DFT results

crystal & space group & system & functional & remark & result & observed \\
\hline
Ga2O3 & R-3c & - & r2SCAN meta-GGA & a coarse k-mesh leaves it low & ion-clamped dielectric constant 4.0 & electronic permittivity = 3.69 (α, corundum) \\
I4/mcm Ta2B(101) on P-3m1 BaMg2Sb2(10-11) & - & - & r2SCAN+rVV10 with HSE06 band edges & this method failed a lab check: a barrier's change between two metals on one substrate & Schottky barrier to the conduction band 0.16 eV; Schottky barrier to the valence band 1.00 eV & - \\
1L-antimonene supported on Sc(0001) & - & - & r2SCAN+rVV10 & the sheet didn't stay whole & unrelaxed work of separation W$_{sep}$ 3.231 J/m²; height of the monolayer above the substrate surface 2.265 Å; contact work function 3.501 eV; vacuum level change (sheet-covered minus bare surface) 0.792 eV & - \\
hydrogen interstitial defect at the interface of SiO$_{2}$ with silicon (001), abrupt model & - & 1.69×10¹⁴/cm² & HSE06 hybrid DFT & another sort of site lies lower; a nearly equal site gives another shift; energies inside the oxide are probably several eV too high; an idealized interface; this method failed its lab check & E$_{rel}$ of an interstitial in bulk Si vs. the main interface site 0.15 eV; energy difference, interfacial interstitial minus principal interface site 0.00 eV; relative energy of the impurity substituting for O at the interface, referenced to the main interface site -0.65 eV; energy of an interstitial in bulk SiO$_{2}$ relative to the main interface site 0.65 eV & - \\